| compound | symmetry | case | method | remark | result |
|---|---|---|---|---|---|
| α-quartz SiO2 | P3221 | N–Cu defect pair (N(O)–Cu(i)), charge state +1, total spin 1/2, approximate point group C1 | DD-PBE0 on HSE06 geometries | - | total spin population on the Cu atoms 0.80 electrons; total spin population on the N atoms 0.11 electrons; total spin population on the O atoms 0.09 electrons; total spin population on the Si atoms 0.01 electrons |
| C2/m β-Ga2O3 with 2.5% Sb substitution on the Ga sublattice (9.5×10²⁰ dopants/cm³) | - | ordered array of neutral impurities, 6 nearest-neighbor O, pure host's r2SCAN lattice, local symmetry Cs, spin-orbit coupling neglected | HSE06 on r²SCAN geometries | not checked against measurements | conduction band velocity normalized to the undoped band's at the level one electron per dopant would reach (corrected for the dopant array's band folding) 0.93; Bloch spectral weight of the unfolded CB where EF would lie if each dopant donated one electron 86 %; Sb-projected weight of the conduction band at the EF expected for one electron per dopant 2.6 %; contribution of the replaced host atom to the conduction band before doping, at the Fermi level for one electron per dopant 1.3 % |
| Cl on O's site in amorphous InGaZnO4 of low density (5.24 g/cm³) | - | at an O site originally bonded to Ga at 1.84 Å, Ga at 1.84 Å, Zn at 2.04 Å | r2SCAN meta-GGA | a learned potential made the glass; not checked against measurements; one site in one model; in a larger cell the conduction band may take its electrons | (1−/1+) defect level below the bottom of the conduction band -0.90 eV |
| Ir | Fm-3m | γ-line for a rigid shift of 1/2[1-10] on the (111) plane | r2SCAN meta-GGA | not checked against measurements | γus (normal relaxation only) 1280 mJ/m²; normalized displacement at the GSFE curve maximum, with atoms relaxed only normal to the fault plane 0.5; ideal shear strength (atoms relaxed only normal to the slip plane) 18.12 GPa |
| wurtzite ZnO | P63mc | Si on Zn's site, charge +2, no free-carrier scattering, 1e20 defects/cm³ | HSE06 (partly with r²SCAN force constants) + T-matrix and Boltzmann transport | the same calculation in r2SCAN missed its lab check on dopants that give free carriers; the defect's scattering is probably a little low; the longest shear waves are probably too slow | mean phonon-defect scattering rate at 0.5 THz (force-constant perturbation only) 0.014 ns⁻¹; mean phonon-defect scattering rate at 1 THz (force-constant perturbation only) 0.24 ns⁻¹ |
| gas-phase dissociation WO2Me2 → W(O)Me2 + O | - | - | PBE0-D3(BJ)//ωB97X-D3(BJ) | not checked against measurements; a ground state's spin is unsure | bond cleavage energy at 0 K 7.53 eV |
| monoclinic β polymorph of Ga2O3 (C2/m) with Ga-site Hf doping (site fraction 8.33%, dopant density 3.2×10²¹/cm³) | - | neutral dopant in a periodic supercell, site coordinated by 6 O, undoped r2SCAN lattice parameters, without SOC | LAK on r²SCAN geometries | not checked against measurements | change in VBM energy due to doping, with the host atom cores as reference -0.150 eV; retained spectral weight at the valence band maximum (VBM) 92 %; Hf character of the VBM 0.2 %; CBM shift upon doping, with host-core alignment 0.095 eV; spectral weight retained by the conduction band edge 95 %; fraction of the conduction band edge state on hafnium 2.2 % |
| Au2InGa2 | P63/mmc | r2SCAN structure | LAK + Boltzmann transport with a constant mean free path | the same calculation in r2SCAN missed its lab check | initial slope dρ_H/dB of the ordinary Hall resistivity for B ∥ a at 295 K (negative if electron-like) 0.599 ×10⁻¹⁰ m³/C; ordinary Hall resistivity per unit field ρH/B at 295 K for weak B along c (negative for electron-like conduction) 0.519 ×10⁻¹⁰ m³/C; orientationally averaged weak-field ordinary Hall coefficient at 295 K 0.572 ×10⁻¹⁰ m³/C |
| Sn adsorbed on free-standing monolayer 1T-SnS2 | - | - | HSE06 hybrid DFT | such values missed their lab check | (1+/2+) defect level above the top of the valence band 1.26 eV; (1+/2+) defect level below the bottom of the conduction band 1.27 eV; defect level ε(+2/+1) with respect to the vacuum level -6.19 eV |
| one Mo atom on suspended single-layer 1H-WSe2 with one O substituting for Se on the upper side | - | transition state for permeation through the layer | r²SCAN+rVV10 | - | atom height above the monolayer mid-plane -2.48 Å; net Bader charge of Mo 0.67 e; μ_Mo (Hirshfeld) 1.65 Bohr magnetons; total magnetization 2 Bohr magnetons; d_min(Mo–Se) 2.38 Å; d_min(Mo–W) 2.55 Å |
| gas-phase reaction AsH2(OSiMe3) → AsH2 + OSiMe3 | - | - | a collision-limit estimate on CCSD(T)//PBE0-D3(BJ) | not checked against measurements | upper-bound log10 k(p→∞) at 200 °C, with k in s⁻¹ -18.8; upper-bound log10 k(p→∞) at 300 °C, with k in s⁻¹ -12.3; upper-bound log10 k(p→∞) at 400 °C, with k in s⁻¹ -7.7 |
| F-terminated Si dangling bond (Si2O≡Si-F) near the HfO2/Si(001) interface | - | d = 0.6 Å into Si, interface 2: lower Si(001)/HfO2 | HSE06 hybrid DFT | one site in one model; the site was built around H, so may be tight; a lower structure may be missing; not checked against measurements | passivation energy E_pass vs. molecular F2 (EF = Ev + Eg/2 of Si, exothermic if negative) -5.38 eV; passivation energy with HF, releasing 1/2 H2 (negative if exothermic, Fermi level at Si midgap) -2.48 eV |
| an isolated pair of neutral Zn and As atoms | - | lowest electronic state found, head-on collision, by centre-of-mass energy | scalar-relativistic Hartree-Fock | not checked against measurements | distance of closest approach at 1 eV 2.112 Å; distance of closest approach at 3 eV 1.878 Å; distance of closest approach at 10 eV 1.564 Å; distance of closest approach at 30 eV 1.284 Å; distance of closest approach at 100 eV 1.008 Å; distance of closest approach at 300 eV 0.799 Å |
| the gas-phase dissociative ionization e⁻ + GeMeI3 → GeMeI2 + I⁺ + 2 e⁻ | - | - | PBE0-D3(BJ)//ωB97X-D3(BJ) | not checked against measurements | 0 K thermochemical threshold energy 12.97 eV |
| amorphous phase of In-Ga-Zn-O with 5:1:6 cation stoichiometry | - | O atom (bonded to 1 In and 3 Zn; 3.09 Å from the defect) at an O vacancy (charge +2; the missing O was bonded to 1 In and 3 Zn; nearest metals Zn at 1.8 Å, Zn at 2.4 Å, Zn at 2.5 Å, Zn at 2.9 Å and In at 3.2 Å) | HSE06 on r²SCAN geometries | such values missed their lab check; a learned potential made the glass | ¹⁷O QCC (C_Q) -3.02 MHz |
| amorphous oxide of Ga and Zn in the atomic ratio 1:1 | - | Ga atom (bonded to 4 O at 1.81 to 1.92 Å), quenched structure 1, no defects | r²SCAN with semicore states | such values missed their lab check; a learned potential made the glass | ⁷¹Ga quadrupolar coupling constant C_Q -22.3 MHz |
| aqueous cleavage of the B-O bond of [B(OH)3-OSiH3]⁻ (a cluster model of borosilicate glass) by F⁻ | - | 3 additional explicit water molecules, 1 M etchant, dissociative pathway | r²SCAN-D4/SMD//B3LYP-D4 | this method missed its lab check; the change with temperature is unreliable; continuum solvation is poor at so high a charge | base-10 logarithm of the per-bond Eyring rate in s⁻¹ at 80 °C and an etchant concentration of 1 mol L⁻¹ 4.2 |
| Ti3SiC2 | P63/mmc | r2SCAN structure | LAK + Boltzmann transport with a constant relaxation time | the same calculation in r2SCAN missed its lab check on Hall coefficients for a constant mean free path | initial slope dρ_H/dB of the ordinary Hall resistivity for B ∥ a at 295 K (negative if electron-like) -6.96 ×10⁻¹⁰ m³/C; ordinary Hall resistivity per unit field ρH/B at 295 K for weak B along c (negative for electron-like conduction) 0.424 ×10⁻¹⁰ m³/C; orientationally averaged weak-field ordinary Hall coefficient at 295 K -4.50 ×10⁻¹⁰ m³/C |
| C–O bond cleavage in chemisorbed CO, leaving C and O adatoms on Ru(10-11) | - | - | harmonic transition-state theory on optB88-vdW//rev-vdW-DF2 | the same calculation in rev-vdW-DF2 missed its lab check on barriers | lg(k_fwd/s⁻¹) at 200 °C -4.1; lg(k_fwd/s⁻¹) at 300 °C -1.3; lg(k_fwd/s⁻¹) at 400 °C 0.8; log10 of the reverse rate coefficient in s⁻¹ per surface site at 300 °C, for unit coverages of the reacting species -6.6; base-10 logarithm of the reactive sticking coefficient at 300 °C -0.1 |
| OH-terminated amorphous Al2O3 (7.2 OH nm⁻²) | - | reaction [C5H7O2]* + Mo(PhEt)2 → [C5H7O2]Mo(PhEt)* + PhEt (Mo(PhEt)2 = bis(ethylbenzene)molybdenum) at a full inhibitor layer of acetylacetone (enol) (bound by Hacac + OH* → C5H7O2* + H2O; 3.6 per nm²), 1.11 nm² supercell | rev-vdW-DF2//r²SCAN+rVV10 | not checked against measurements; one patch of a glass that a learned potential made; the slab has a lower form | overall energy change of reaction from isolated reactants to isolated products 1.39 eV |
| adsorbate-free Rh (111) facet | - | N atom (bonded to 2 C, and to Rh of the surface) of intact adsorbed pyridine, coverage = 1.01/nm2 | r²SCAN ΔSCF on r²SCAN+rVV10 geometries | its lab check passed, but had no case like this | BE(N 1s) relative to the Fermi edge with single-line experimental calibration 397.74 eV |
| gaseous WF5(OSiMe3)⁻ | - | doublet, anion of: pentafluoro(trimethylsiloxo)tungsten | ωB97X-D3(BJ) | - | ZPVE 3.439 eV |
| (2×1) oxygen-covered Mo(110) surface (½ ML in threefold sites) | - | reaction H2 → H* + H* (on the surface's metal atoms), 1.12 nm² supercell | r²SCAN+rVV10 | - | Bader charge on the reacting Mo atom in the transition state 0.52 e |
| the aqueous conversion of [In(H2O)6]³⁺ (octahedral, singlet) to [In(H2O)8]³⁺ (square antiprismatic, singlet) | - | balanced by liquid water | PBE0-D3(BJ)/SMD//B3LYP-D4 with no outer waters | not checked against measurements | standard Gibbs energy change at 25 °C 35.5 kJ/mol |
| amorphous phase of In-Ga-Zn-O with 5:1:3 cation stoichiometry | - | O atom (bonded to 3 In and 1 Zn at 1.97 to 2.20 Å), quenched structure 1, no defects | HSE06 on r²SCAN geometries | such values missed their lab check; a learned potential made the glass | ¹⁷O QCC (C_Q) 1.23 MHz |
| gaseous TiCl2(NH3) | - | name: amminedichlorotitanium | B2GP-PLYP-D3(BJ)//ωB97X-D3(BJ) | not checked against measurements | vertical IE 7.09 eV; adiabatic IP 6.77 eV; vertical electron affinity (VEA) 0.31 eV |
| a free-standing (010) film of 6 cation layers cut from polar orthorhombic (Pca21) Hf0.5Zr0.5O2 | - | polar axis c, Hf and Zr in alternate planes, with 2 HF taken up on each face per 27 Å² cell | LDA on r²SCAN+rVV10 geometries | not checked against measurements; sensitive to the arrangement of H | vacuum-level difference ΔE_vac between the two sides (absolute value) 0.00 eV |
| isolated system of one neutral hydrogen atom and one neutral iridium atom | - | lowest state identified, atoms colliding head-on, vs. initial relative kinetic energy | scalar-relativistic CCSD(T) | not checked against measurements; lacks spin-orbit coupling, which matters here | distance of closest approach at 1 eV 1.101 Å; distance of closest approach at 3 eV 1.041 Å; distance of closest approach at 10 eV 0.913 Å; distance of closest approach at 30 eV 0.745 Å; distance of closest approach at 100 eV 0.543 Å |
| product-complex minimum on the gas-phase potential energy surface for Al(CH3)3 + Si(NH2)(OSiH3)3 → Al(CH3)2(NH2) + Si(CH3)(OSiH3)3 | - | singlet; second reactant: a molecular model of an amino group on oxide; surface modeled: silicon oxynitride | r²SCAN-D4//ωB97X-D3(BJ) | not checked against measurements | enthalpy minus the summed enthalpies of the isolated reactants, all at 298 K -125.2 kJ/mol |
| hydroxylated monoclinic ZrO2 (-111) surface with a bridging OH density of 4.5 nm⁻² | - | inhibitor layer of bis(dimethylamino)dimethylsilane (bound by SiMe2(NMe2)2 + H* → SiC4H12N* + C2H7N), 1.33 nm² supercell | r²SCAN+rVV10 | this method missed its lab check on layers' densities and losses | saturation uptake per unit area, until sites run out or further molecules gain over 0.5 eV less than the first 2.3 molecules per nm² |
| bixbyite In2O3 | Ia-3 | Al substituting for In (AlIn), 8a site, CN = 6 (O), d_avg = 2.18 Å | r2SCAN meta-GGA | - | Al–O nearest-neighbour bond length for charge +2 1.84 Å; Al displacement from the ideal lattice site, charge state +2 0.22 Å; Al–O nearest-neighbour bond length for charge +1 1.92 Å; Al displacement from the ideal lattice site, charge state +1 0.09 Å; Al–O nearest-neighbour bond length for charge 0 1.98 Å; Al displacement from the ideal lattice site, charge state 0 0.00 Å |
| Si vacancy near the interface of SiO2 on 4H-SiC(11-20) | - | 3.8 Å past interface 2 into 4H-SiC, position bonded to 4 carbon atoms | HSE06 hybrid DFT | one site in one model; one charge is only metastable; this method missed its lab check | thermodynamic charge-state transition energy (-3/-4) measured from the valence band top of 4H-SiC 3.37 eV; EC − E(-3/-4) for 4H-SiC -0.23 eV; E(-3/-4) − EV, with EV of amorphous SiO2 5.49 eV; depth of the (-3/-4) defect level below the conduction band edge of amorphous SiO2 1.99 eV |